First-principles data

arsenic on the gallium site near the HfO₂/GaAs(110) interface, 1.1 Å into the GaAs from interface 2, the lower (110) face of GaAs against HfO2, at a site bonded to 3 As + 1 O | DFT-HSE06 (remark: one site in one model; one charge is only metastable; includes a wider rearrangement of the stack; the defect moves or rebonds away from this site; not converged with the cell's size; this method missed its lab check) | energy of the -2/-3 transition level relative to the valence-band edge of GaAs 1.46 eV | Ec − E(-2/-3), GaAs -0.22 eV | E(-2/-3) − EV, with EV of amorphous HfO₂ 4.58 eV | E_CBM(a-HfO₂) − ε(-2/-3) 0.98 eV | energy of the -2/-4 transition level relative to the valence-band edge of GaAs 1.46 eV | Ec − E(-2/-4), GaAs -0.21 eV